First-principles data

formula  space group  system  theory  remark  result
monoclinic ZrO₂  P2₁/c  Ga-C pair (Ga(Zr)–C(O)), charge 0, spin 1/2, on the O site with 3 Zr at a mean 2.09 Å, about C1 symmetry, nucleus: Zr with 7 O at 2.04 to 2.35 Å, 3.32 Å from the atom with the most spin  DD-PBE0 on HSE06 geometries  this charge is never the stable one  quadrupole coupling eQVzz/h of ⁹¹Zr 33.9 MHz; net spin on the atom (in its Voronoi cell) 0.012 electrons
cubic Y₂O₃  -  Zr-for-Y substitution, charge 0, spin 1/2, on the Y site with 6 O at a mean 2.28 Å, about C3 symmetry, nucleus: Zr with 6 O at 2.17 to 2.25 Å, part of the defect and with the most spin  PBEsol on HSE06 geometries  not checked against measurements  quadrupole coupling eQVzz/h of ⁹¹Zr -30.4 MHz
HfZrO4  Pc  La on Hf's site next to Si on Hf's site, polar orthorhombic phase, Hf and Zr in alternate (001) planes, charge 0, spin 1/2, about C1 symmetry, nucleus: Zr with 7 O at 2.06 to 2.33 Å, 2.17 Å from the atom with the most spin  PBEsol on HSE06 geometries  a lower, rearranged state exists  quadrupole coupling eQVzz/h of ⁹¹Zr 33.3 MHz; net spin on the atom (in its Voronoi cell) 0.005 electrons
zircon-type ZrSiO₄  -  vacancy-F pair (Vac(O)–F(O)), charge -2, spin 1/2, about Cs symmetry, nucleus: Zr with 7 O at 2.23 to 2.79 Å and 1 Si at 2.52 Å, with the most spin  DD-PBE0 on HSE06 geometries  not checked against measurements  quadrupole coupling eQVzz/h of ⁹¹Zr 14.7 MHz
monoclinic HfO₂  P2₁/c  Zr-Nb pair (Zr(Hf)–Nb(Hf)), charge 0, spin 1/2, about C1 symmetry, nucleus: Zr with 7 O at 2.04 to 2.27 Å, part of the defect, 3.92 Å from the atom with the most spin  PBEsol on HSE06 geometries  not checked against measurements  quadrupole coupling eQVzz/h of ⁹¹Zr -22.7 MHz